Formula, Symmetry, Case, Functional, Remark, Work function [eV]
Ni4Au2Sn7, C2/m, "(001) surface, 8.2 Å film", vdW-DF2, -, 4.55
(0 0 1) BaGe₃Sr surface, Cmcm, 10.5 Å thick layer, optB88-vdW, -, 2.67
NiS2, Pnnm, "(100) surface, 9.0 Å film", r²SCAN, -, 5.21
(101̄1) BiF₆Fr₂ surface, P3̄m1, 7.6 Å thick layer, HSE, -, 6.37
Y3Pd2Al, P4/mmm, "(101) surface, 9.9 Å film", r²SCAN, -, 3.42
Mg2PdSn2, -, "(101) film, about 9 Å thick (on the ordered crystal's own axes)", HSE, -, 3.77
(1 0 0) MoTa₄ surface, I4/m, 14.6 Å thick layer, GGA-PBEsol, -, 4.10
AuMgY₂, -, "thin film exposing the (110) face, thickness ≈ 8 Å, Pd substituted for the outermost Au", HSE, -, 3.35
Co2PtTe6, P-31m, "(11-20) surface, 6.7 Å film", EV93, -, 4.55
(1 0 0) CoSn₂ surface, I4/mcm, 6.3 Å thick layer, r2SCAN+rVV10, -, 4.30
(1 1 0) CuNbRu₂Ta₂ surface, P4mm, 4.3 Å thick layer, r²SCAN, -, 4.42
CuGe₂Sr₂, -, "thin film exposing the (010) face, ~9 Å thick, indexed on the ordered crystal's axes, outermost Sr replaced by La", HSE, -, 3.05
(1 1 0) N₅Ti₂VZr₂ surface, I4mm, 4.4 Å thick layer, GGA-PBEsol, -, 2.64
Pd5Te2, C2/m, "(100) surface, 12.4 Å film", r²SCAN, "doubtful: the cells may differ in a second way, such as a distortion that only some of them made, so their differences needn't come from the stated change", 4.82
ZrNb2N, P4/nmm, "(100) surface, 4.9 Å film", r²SCAN, -, 3.39
(0 1 0) GeIrP surface, Pmn2₁, 10.8 Å thick layer, optB86b-vdW, doubtful, 4.63
(1 1 0) PdTa₅ surface, P4/mmm, 9.3 Å thick layer, r²SCAN, -, 4.63
(112̄0) MnRh₃Sc₂ surface, P3̄m1, 8.8 Å thick layer, r²SCAN, -, 4.11
(1 1 0) AsMn₂V surface, Fm3̄m, 12.0 Å thick layer, GGA-PBEsol, doubtful, 4.51
(1 0 0) Ag₂AuIn surface, I4/mmm, 8.2 Å thick layer, GGA-PBEsol, -, 4.49
(1 0 0) Mn₂TiV₆ surface, C2/m, 4.4 Å thick layer, r2SCAN+rVV10, doubtful, 3.69
(112̄0) Mg₂RhSi surface, P6₃/mmc, 10.4 Å thick layer, HSE, -, 4.26
(1 0 1) B₂C₂Y surface, I4/mcm, 8.5 Å thick layer, optB86b-vdW, -, 3.44
(1 0 0) AsCaGeRu₂ surface, I4mm, 4.2 Å thick layer, r2SCAN+rVV10, -, 4.33